Computed values

At the r2SCAN level, Ta5Ag (C2/m) shows an enthalpy of formation of 0.0 eV/atom. At the r2SCAN level, orthorhombic magnesium tin nitride shows an enthalpy of formation of -0.5 eV/atom. At the r2SCAN level, ScAl4N5 (P63mc) shows an enthalpy of formation of -1.6 eV/atom. According to r2SCAN, Ca5CuV3O13 (P63/m) has an enthalpy of formation of -2.9 eV/atom. At the r2SCAN level, layered LiTiO2 shows an enthalpy of formation of -2.8 eV/atom. At the r2SCAN+rVV10 level, CdI2-type hafnium disulfide (no spin) shows an enthalpy of formation of -1.8 eV/atom. According to r2SCAN+rVV10, B7O2N5F2 (P21/m) has an enthalpy of formation of -1.9 eV/atom. According to r2SCAN+rVV10, Cs4GeTe4 (P-43n, cubic) has an enthalpy of formation of -1.0 eV/atom. At the r2SCAN+rVV10 level, CsBa3(CN2)(N3)F4 (P-421m, tetragonal) shows an enthalpy of formation of -2.2 eV/atom. At the HSE06+D3 level, AlSI (Pca21, orthorhombic) shows an enthalpy of formation of -1.0 eV/atom. According to r2SCAN, Sr2CaONF (Imm2, orthorhombic) has an enthalpy of formation of -2.4 eV/atom. According to r2SCAN+rVV10, CsGaC9Te2 (P2/m, monoclinic) has an enthalpy of formation of -0.2 eV/atom. According to r2SCAN, KCo2Al9 (P6/mmm) has an enthalpy of formation of -0.3 eV/atom. At the r2SCAN+U level, Gd7Cu16TaO32 (C2, monoclinic) shows an enthalpy of formation of -1.9 eV/atom. At the LDA level, YHf3N2 (P63/mmc) shows an enthalpy of formation of -1.4 eV/atom. According to r2SCAN, Na3Er4MgPd24O32 (Imm2) has an enthalpy of formation of -1.3 eV/atom.